{"compound": "gas-phase ion-pair formation e⁻ + FeCpEt(CO)2 → FeCpEt(CO)⁻ (rearranged) + CO⁺ + e⁻", "method": "ωB97M-V//ωB97X-D3(BJ)", "remark": "not checked against measurements; the double hybrid and the other functionals disagree", "thermochemical threshold energy at 0 K [eV]": 14.38}
{"compound": "the gas-phase dissociative electron attachment e⁻ + Co(acac)(C2H4) → Co(acac)⁻ + C2H4", "system": "acac: acetylacetonato", "method": "r2SCAN-D4//ωB97X-D3(BJ)", "remark": "not checked against measurements", "thermochemical threshold energy at 0 K [eV]": 1.42}
{"compound": "the gas-phase dissociative electron attachment e⁻ + Sc(NH2)(OEt)2 → Sc(NH2)(OEt)⁻ + OEt", "method": "CCSD(T)//ωB97X-D3(BJ)", "remark": "not checked against measurements; a structure keeps a stray imaginary mode", "thermochemical threshold energy at 0 K [eV]": 4.34}
{"compound": "gas-phase dissociative electron attachment e⁻ + MnCp(CO)2(NCMe) → Mn(CO)2(NCMe)⁻ + Cp", "system": "NCMe: acetonitrile", "method": "B2GP-PLYP-D3(BJ)//ωB97X-D3(BJ)", "remark": "not checked against measurements; the double hybrid and the other functionals disagree; a ground state's spin is unsure", "thermochemical threshold energy at 0 K [eV]": 4.22}